Calculated properties

[r²SCAN] Zr5Mn4Zn [P4/mmm]: atomic volume = 19 Å³/atom